Calculated properties

compound, space group, system, method, remark, result
Na3HClF, "C2/m, No. 12", -, SevenNet-l3i5 (machine-learned potential), -, "polycrystalline shear modulus in the Voigt-Reuss-Hill approximation 14.71 GPa; aggregate Young's modulus Y (VRH) 36.66 GPa; largest normal-mode wavenumber at the simulation cell's Brillouin-zone center 878.3 cm-1; Poisson's ratio from the Hill-averaged bulk and shear moduli 0.246; aggregate compressional wave velocity V_P 4.651 km s⁻¹; speed of sound (shear waves, polycrystal) 2.698 km s⁻¹"
manganese hexafluorotitanate, "Fm-3m, No. 225", "neutral V_{Mn}, 32-atom cell, μ_i = μ_i(pure element)", DFT-r2SCAN, -, E_form 7.2 eV
UNi2, P63/mmc, "(10-10) surface, 12.6 Å film", DFT-PBEsol, doubtful, maximum spin magnetic moment on a single atom 1.422 Bohr magnetons
MgBrAt, "C2/m, No. 12", "2D sheet, 1L nanosheet", HSEsol, -, calculated band gap E_g 3.9 eV
Sc3In2AlN6, P-3m1, "neutral In vacancy, 36-atom cell, from the pure elements", DFT (LDA), doubtful: it includes the strain energy of another functional's geometry, E_form 5.2 eV
WTiO4 (tungsten titanium oxide), "I4_1md, No. 109", "(110) face, 9.5 Å slab", HSE12, -, DOS within ~0.2 eV of E_F 0.247 states/eV per atom
Zr6IrSb2, P-62m, "As substituting for Sb, 8.33% As", DFT-r2SCAN, -, cell parameter a 7.848 angstrom; unit-cell parameter c 3.665 angstrom; average distance from the dopant site to its 9 nearest neighbors 2.929 angstrom; atomic volume change ΔΩ/Ω_0 -0.712 %
ScNi5Al4 intermetallic, "P4/mmm, No. 123", "(110) face, 6.1 Å slab", DFT-PBEsol, -, work function Φ 4.4 eV
delta-Al3Ni2, P-3m1, "(11-20) surface, 8.0 Å film", DFT-HSE06, -, work function Φ 4.8 eV
TiAl3-type Pd3In, "I4/mmm, No. 139", "Cd_{In}, 1 out of 8", r2SCAN+SOC, -, DOS within ~0.4 eV of E_F 0.516 states/eV per atom
LaNiGe3 (lanthanum nickel germanide), "I4mm, No. 107", "(100) face, 8.7 Å slab", PET-OMat-S (machine-learned potential), -, E_surf 0.8 J/m^2
ruthenium(11-20) slab, "R-3m, No. 166", 5.4 Å slab, r2SCAN+SOC, doubtful: it includes the strain energy of another functional's geometry, E_surf 3.4 J/m^2
CuZrP2 (copper zirconium phosphide), "P4/nmm, No. 129", -, DFT-HSE06, -, DOS within ~0.2 eV of E_F 0.277 states/eV per atom
ordered Cs0.8K0.2H(11-20) slab, "R-3m, No. 166", 8.6 Å slab, DFT-HSE06, -, E_surf 0.2 J/m^2
Sc4IrZn3 intermetallic, "P4/mmm, No. 123", "Ta_{Sc}, 1 out of 16", DFT-PBEsol, -, substitutional energy 1.2 eV
Sr2SeBr2, R-3m, "sheet, 3 layers", r2SCAN+D3(BJ), -, E_vac − E_CBM 3.1 eV
Sc6Zr2O, C2/m, -, TM, doubtful: it includes the strain energy of another functional's geometry, formation enthalpy -0.6 eV per atom
Sn2Te5 (tin telluride), "C2/m, No. 12", "(100) face, 11.7 Å slab", HISS, doubtful: it includes the strain energy of another functional's geometry, E_surf 0.1 J/m^2
LaInOSe2(100) slab, "P4/nmm, No. 129", 8.2 Å slab, DFT (LDA), -, E_vac − E_VBM 4.9 eV
Ti4MoCo3 intermetallic, "P4/mmm, No. 123", "Sc_{Ti} (next to 4 Co, 4 Mo and 6 Ti), 1 out of 16", DFT-PBEsol, -, substitutional energy 0.6 eV
ordered Fr2KI1.5Cl1.5, "P-3m1, No. 164", -, TPSS, doubtful: it includes the strain energy of another functional's geometry, formation enthalpy -1.8 eV per atom
LiSc2NbN4 (lithium scandium niobium nitride), "Fmm2, No. 42", "C_{N} (next to 1 Li, 1 Nb and 4 Sc), 1 out of 16", r2SCAN+D3(BJ), -, calculated maximum gap around the Fermi energy 0.975 eV; calculated highest occupied to lowest unoccupied eigenvalue gap 0.000 eV
Hf3Pd5, P4/mmm, "Zn substituting for Pd (site 2 of 3), 1 in 20", MS0, -, DOS within ~0.4 eV of E_F 0.493 states/eV per atom
MoCr4 intermetallic, "I4/m, No. 87", "neutral V_{Cr}, 25-atom host supercell, Mo-rich regime", DFT (LDA), doubtful: it includes the strain energy of another functional's geometry, E_form 3.1 eV